## Nb8Os (I4/mmm), (301) surface plane
r2SCAN results
workfunction: 4.48 eV

## Sc3SiS2 (Immm), (103) surface plane
PBEsol results
workfunction: 3.56 eV

## ScTi2N3 (P-3m1), (10-12) surface plane
r2SCAN results
workfunction: 2.48 eV

## Th2Rh2Cd (P4/mbm), (310) surface plane
r²SCAN+rVV10 results
workfunction: 3.63 eV

## Ni2TiSi (P63/mmc), (11-20) surface plane, no spin
r2SCAN results
workfunction: 4.76 eV

## Hf6N5 (C2/m), (10-1) surface
PBEsol results
workfunction: 2.82 eV

## Sc3MgAu4 (R-3m), (10-10) surface plane
r²SCAN+rVV10 results
workfunction: 3.57 eV

## YRuB2 (Pnma), (101) surface plane
r2SCAN results
workfunction: 2.43 eV

## MoGeAs (C2/m), (20-1) surface plane
r2SCAN results
workfunction: 4.74 eV

## YHf2N2 (Immm), (105) surface plane
r2SCAN results
workfunction: 2.91 eV

## Y2GaTe (R-3m), (10-17) surface plane
r2SCAN results
workfunction: 4.05 eV

## cubic RhSi (P213), (210) surface plane
r2SCAN results
workfunction: 4.91 eV

## Sc2PdAl (Fm-3m), (111) surface plane
r2SCAN results
workfunction: 3.20 eV

## Sc2Ir3Al (Cmmm), (151) surface plane
r2SCAN results
workfunction: 4.02 eV

## Hf3GaC (Cmcm), (130) surface plane
r2SCAN results
workfunction: 4.00 eV

## Hf2CuGe4 (Cmcm), (021) surface plane
r²SCAN+rVV10 results
workfunction: 4.65 eV

## LiMg3Hg (Cmcm), (001) surface plane
r2SCAN results
workfunction: 3.90 eV

## Pd5BiSe2 (I4/mmm), (001) surface
r2SCAN results
workfunction: 4.89 eV

## Sc3MgNi4 (R-3m), (11-20) surface plane, no spin
r2SCAN results
workfunction: 3.70 eV

## Cu3GeSe4 (I-42m), (102) surface plane
r²SCAN+rVV10 results
workfunction: 5.30 eV

## Mg2IrCu3 (R-3m), (01-12) surface plane
r2SCAN results
workfunction: 4.07 eV

## LiNd2S3 (C2/m), (10-1) surface plane
r2SCAN results
workfunction: 2.66 eV

## Ta5Ge3 (I4/mcm), (101) surface plane
r2SCAN results
workfunction: 3.81 eV

## Pd4InGe (Pnma), (210) surface plane
r2SCAN results
workfunction: 4.68 eV